Calculated properties

We ran DFT-r2SCAN on Cl-doped Σ11 (113)[1-10] symmetric tilt grain boundary in fcc Au (most stable site, one solute atom per 0.71 nm²) and found that its nearest Au neighbour distance from the Cl solute is 2.54 Å, its Bader charge of solute Cl is -0.44 e and its Cl solute Voronoi volume is 20.0 Å³.